Computed values

SevenNet-0 (machine-learned potential) predicts that Li2SiSe3 (#44) (remark: without LO-TO splitting) has a highest optical phonon frequency at Γ of 434 cm^-1.
r2SCAN predicts that ordered Ga0.2Al0.8P0.2Sb0.8 (#160) (+3% biaxial strain in the (0001) plane, other dimensions held) (remark: without LO-TO splitting) has a highest optical phonon frequency at Γ of 407 cm^-1.
HSE06 gives La2AsS (#123) (remark: without LO-TO splitting) a highest optical phonon frequency at Γ of 224 cm^-1.
r2SCAN predicts that Rb3WO3F3 (#146) (+4.5% shear strain between [1-100] and [11-20]) has a lowest zone-center optical phonon frequency (negative if imaginary) of 44.29 cm^-1, a relative permittivity εr (electronic contribution, averaged over directions) of 2.411 and a polarization-averaged long-wavelength refractive index of 1.553.
r²SCAN+rVV10 predicts that SrIrFeB2 (#119) has a formation energy of -0.35 eV/atom.
PBEsol gives hexagonal InFeO3 (P63/mmc) (at 12 GPa) (remark: not the ground state) a net magnetic moment μ of 0.54 Bohr magnetons per atom.
HSE06 predicts that KRbS (#131) has a calculated energy band gap of 2.95 eV.
r2SCAN predicts that Y2Cu2Zn (Immm) has an e-ph coupling constant of 0.686 and an electron mean free path λ (300 K) of 3.431 nm.
LDA predicts that ordered Ge0.2Si0.8C (#160) (on the lattice of SnSi4C5) has a calculated Eg^dir of 2.755 eV.
PBEsol gives ordered Ga0.5Al1.5BAs3 (#156) (remark: doubtful) a lattice thermal conductivity in the c direction at room temperature of 14.27 W/m·K.
PET-MAD-S 1.6+D3(BJ) (machine-learned potential) gives CdAt2 (#137) an average volume per atom of 42.6 Å3/atom.
HISS predicts that In3Al2AsSb4 (R3m) has a calculated Eg^dir of 0.655 eV.
LDA predicts that FeMn4 (I4/m) (at 8 GPa) has an electronic density of states near the Fermi level (within about 0.4 eV) of 1.185 states/eV per atom and a largest local magnetic moment (spin contribution) of 1.479 Bohr magnetons.
PBEsol predicts that Al8PAs6Sb (R3m) has a B0 of 71 GPa.
TPSSh predicts that ZrTiSnS6 (#156) (+2% uniaxial strain along [11-20], other dimensions held) has a calculated Eg^dir of 1.105 eV.
PBE0-1/3 gives defect zincblende Si3P4 (+0.75% biaxial strain in the (110) plane) a calculated energy band gap of 2.15 eV.